Calculated properties

With r²SCAN+rVV10, we obtain for the reaction O-AlMe(OiPr)* + O3 → O-Al(OiPr)(OOOMe)* (oxidant's insertion; following O-H* + AlMe2(OiPr) → O-AlMe(OiPr)* + CH4; the grafted Al is bonded to one O and one OH of the surface) on hydroxylated α-Al2O3 substrate, (0001) face, bridging OH site density 15.3 nm⁻² (1.37 nm² cell) a length of the new Al-O bond in the product of 1.86 Å and a length of the new C-O bond in the product of 1.43 Å.
With r²SCAN+rVV10, we obtain for the reaction O-H* + (O)2AlEt* → (O)3Al* + C2H6 (later ligand exchange; following O-H* + AlEt3 → O-AlEt2* + C2H6 and then O-H* + O-AlEt2* → (O)2AlEt* + C2H6; the grafted Al is bonded to two O of the surface) on a-SiO2 with 4.1 OH/nm² (1.45 nm² cell) (remark: may be largely strain; one patch of a glass that a learned potential made) a length of the new Al-O bond in the product of 1.72 Å.